## surface reaction TiCl4_ads + H_ads → TiCl3_ads + HCl_ads on Si-terminated C54-TiSi2(111)
rev-vdW-DF2 results
remark: this method missed its lab check
transition-state energy relative to the separately adsorbed reactants: 1.26 eV

## the reaction Al(CH3CH(CH2)CH3)2* + CuI* → Al(CH3CH(CH2)CH3)2I* + Cu* on Al-terminated θ-CuAl2(001)
optB88-vdW//rev-vdW-DF2 results
remark: the same calculation in rev-vdW-DF2 missed its lab check; the barrier may be too low, as DFT didn't follow the whole path
transition-state energy relative to the separately adsorbed reactants: 0.92 eV

## reaction Rh(acac)(CO)2* + O* → Rh(CO)2* + CH3C(O)2CHC(CH3)O* on Rh(111), acac: acetylacetonate
optB88-vdW//rev-vdW-DF2 results
remark: the same calculation in rev-vdW-DF2 missed its lab check; the saddle is only one stage's, and another may be higher; DFT didn't follow the whole path
transition-state energy relative to the separately adsorbed reactants: 1.66 eV

## *MoBr2 + *H → *MoBr + *HBr over Mo/N-terminated β-phase Mo2N(001)
r2SCAN+rVV10//rev-vdW-DF2 results
remark: the same calculation in rev-vdW-DF2 missed its lab check; the program warned about an electronic state; only an estimate, as no saddle converged
transition-state energy relative to the separately adsorbed reactants: 2.59 eV

## the reaction Al(CH3CH(CH2)CH3)2* + Ti(CH3)Cl3* → Al(CH3CH(CH2)CH3)2Cl* + Ti(CH3)Cl2* on Al-terminated γ-TiAl(110)
optB88-vdW//rev-vdW-DF2 results
remark: the same calculation in rev-vdW-DF2 missed its lab check; only an estimate, as no saddle converged
transition-state energy relative to the separately adsorbed reactants: 0.47 eV

## step in which adsorbed (CH3)3CNH and adsorbed O react to give adsorbed (CH3)3CN and adsorbed OH on Mo(110)
optB88-vdW//rev-vdW-DF2 results
remark: the same calculation in rev-vdW-DF2 missed its lab check
transition-state energy relative to the separately adsorbed reactants: 0.97 eV

## H transfer from adsorbed HCOOH to adsorbed acac, giving Hacac* + HCOO*, on Ni(111), Hacac: acetylacetone (enol), acac: acetylacetonate
rev-vdW-DF2 results
remark: this method missed its lab check
transition-state energy relative to the separately adsorbed reactants: 0.03 eV

## the reaction CCH2CHC* + O* → CCHCHC* + OH* on Ru(0001)
rev-vdW-DF2 results
remark: this method missed its lab check
transition-state energy relative to the separately adsorbed reactants: 1.58 eV

## the reaction OCHC(O)O* + O* → OC(O)CO* + OH* on Cu(111)
r2SCAN+rVV10//rev-vdW-DF2 results
remark: the same calculation in rev-vdW-DF2 missed its lab check
transition-state energy relative to the separately adsorbed reactants: 0.79 eV

## reaction AlH(CH3)2* + ScCl3* → AlH(CH3)2Cl* + ScCl2* on the Al/Sc-terminated Al3Sc(111) surface
r2SCAN+rVV10//rev-vdW-DF2 results
remark: the same calculation in rev-vdW-DF2 missed its lab check; the saddle has no imaginary mode on a rigid slab
transition-state energy relative to the separately adsorbed reactants: 1.35 eV

## TaCl5* + AlCl2* → TaCl4* + AlCl3* on Al3Ta(110) (Al termination)
RPBE//rev-vdW-DF2 results
transition-state energy relative to the separately adsorbed reactants: 0.20 eV

## step in which adsorbed CH2CHCHCH2O and adsorbed O react to give adsorbed CH2CHCHCHO and adsorbed OH on Ir(211)
rev-vdW-DF2 results
remark: this method missed its lab check
transition-state energy relative to the separately adsorbed reactants: 2.24 eV